Computed values

Compound & Space group & Case & Functional & Remark & Result \\
\hline
As3 Cu4 Ge1 Sr2 & #115 & neutral vacancy on the As sublattice (V$_{As}$) (5-fold site), 30-atom cell, from the pure elements & HSE06 & doubtful: it includes the strain energy of another functional's geometry & formation energy 2.67 eV \\
Ni3 Sc2 Y1 & #123 & (1 1 0) face, 6.8 Å film & HSE12s & doubtful & density of states within about 0.2 eV of the Fermi energy 0.617 states/eV per atom \\
M-type lutetium tantalate & - & Cr-for-Lu substitution (Cr$_{Lu}$), 1 in 4 & r²SCAN & - & total spin magnetic moment of the cell 3 Bohr magnetons; maximum local spin moment 2.578 Bohr magnetons \\
Mo2 S1 Se1 Te2 & #8 & - & r2SCAN+D3(BJ) & - & computed lowest direct bandgap 1.250 eV \\
Ni1 V8 & #139 & (1 0 0) face, 13.0 Å film & MACE-MPA-0 (machine-learned potential) & - & surface energy γ 2.90 J/m^2 \\
Be1 Se2 Zn1 & #115 & neutral vacancy on the Zn sublattice (V$_{Zn}$), 32-atom cell, from the pure elements & PBEsol & doubtful & formation energy 3.11 eV \\
As1 Co1 Ni1 & #62 & (0 1 0) face, 7.0 Å film & v2-sregTM & - & electron work function 4.68 eV \\
Mn1 Ru1 V1 Zn1 & #216 & Hg-for-Zn substitution (Hg$_{Zn}$), 1 in 8 & BEEF-vdW & doubtful & density of states within about 0.4 eV of the Fermi energy 0.730 states/eV per atom; spin polarization near the Fermi level -56.26 %; total spin magnetic moment of the cell 15.79 Bohr magnetons; maximum local spin moment 2.718 Bohr magnetons \\